First-principles data

Formula; Space group; Case; Method; Remark; Result
Ta4TiN5; No. 187; -; PET-OMat-S (machine-learned potential); -; mean atomic volume 10.7 A^3/atom
NbSeI2; -; ultrathin sheet, +2.4% biaxial strain in its plane; HSE06; -; ionization energy 5.78 eV
Zn3PSb; No. 25; -; PBEsol; -; near-Fermi-level density of states (DOS, window half-width ≈ 0.2 eV) 0.173 states/eV per atom
calcite-type GaBO3; -; -; HSE06@PBE; -; calculated Eg (direct) 6.046 eV
Sn2CO6; No. 21; -; PBEsol; -; "D_calc 3.888 g cm⁻³; ⟨dNN⟩ 1.630 Å; cell parameter a 5.393 Å; unit-cell parameter b 9.056 Å; c-axis lattice parameter 6.042 Å; mean distance between the tin site and the 4 closest atoms 1.934 Å"
Ga2Al3Sb5; No. 119; at 6 GPa; PBE; -; "cell parameter a 4.273 Å; c-axis lattice parameter 29.91 Å; D_calc 5.043 g cm⁻³; ⟨dNN⟩ 2.607 Å; mean distance between the antimony site and the 4 closest atoms 2.608 Å"
In3GaSe2S2; No. 156; +4.5% biaxial strain in the (0001) plane; SCAN; doubtful: it includes the strain energy of another functional's geometry; E_strain 30.49 meV atom⁻¹
InBSb2; No. 115; -; PBEsol; -; mean atomic volume 25.4 A^3/atom
Cs2Ag2TiS4; No. 132; -; r²SCAN; -; harmonic mean of the directional hole effective masses 0.607 m_0
MgCdZn2O4; No. 38; -; PBE; -; mean atomic volume 14.0 A^3/atom
MoPt2Si3; No. 26; -0.5% uniaxial strain along [001]; PBEsol; -; "near-Fermi-level density of states (DOS, window half-width ≈ 0.4 eV) 0.207 states/eV per atom; E_strain 0.399 meV atom⁻¹; uniaxial stress (tension positive) -1.627 GPa"
CoNi3Ge2Si2; No. 25; -3.6% uniaxial strain along [010]; r²SCAN; -; "cell parameter a 3.212 Å; unit-cell parameter b 3.165 Å; c-axis lattice parameter 18.93 Å; D_calc 7.531 g cm⁻³; ⟨dNN⟩ 2.332 Å; shortest Ni–neighbor distance in the first coordination shell 2.260 Å"